Computed values

r2SCAN+D3(BJ) predicts that the (001) surface of Mg6Sn5Bi (space group Immm) (7.2 Å film) has a surface energy of 0.66 J/m². r2SCAN+SOC predicts that the (100) surface of SnTe3 (space group P4/nmm) (8.8 Å film) (remark: doubtful: it includes the strain energy of another functional's geometry) has a surface energy of 0.18 J/m². r2SCAN gives a (100) slab of CuFeO3SSr2 (space group P4/nmm) (film thickness 9.6 Å) a surface energy of 0.94 J/m². SG4 predicts that the (110) surface of Co4NiAl5 (space group P4/mmm) (6.0 Å film) (remark: doubtful: it includes the strain energy of another functional's geometry) has a surface energy of 2.39 J/m². vdW-DF-C09 gives a (10-10) slab of CSnTaZr (space group P-3m1) (film thickness 11.4 Å) (remark: doubtful: it includes the strain energy of another functional's geometry) a surface energy of 2.81 J/m². LDA gives the (100) surface of Cs2Tl3Cl5 (space group C2/m) (20.0 Å film) (remark: doubtful: it includes the strain energy of another functional's geometry) a surface energy of 0.25 J/m². PET-OMat-S (machine-learned potential) predicts that a (10-10) slab of SeTe2Zn3 (space group P63mc) (film thickness 7.2 Å) has a surface energy of 0.20 J/m². r2SCAN+D3(BJ)-ATM predicts that a (100) slab of AlRu4Ti3 (space group I4/mmm) (film thickness 10.7 Å) has a surface energy of 3.00 J/m². PBEsol gives a (001) slab of Nb6Ta2Ti (space group C2/m) (film thickness 5.0 Å) a surface energy of 2.77 J/m². MS1 predicts that the (110) surface of MgSc2Fe (space group P4/mmm) (8.8 Å film) (remark: doubtful: it includes the strain energy of another functional's geometry) has a surface energy of 1.63 J/m². LDA predicts that the (001) surface of FePd3Cu (space group Cmcm) (7.7 Å film) (remark: doubtful: it includes the strain energy of another functional's geometry) has a surface energy of 2.20 J/m². HSE06 gives the (010) surface of MoNiSi (space group Pnma) (9.0 Å film) (remark: doubtful: it includes the strain energy of another functional's geometry) a surface energy of 2.80 J/m².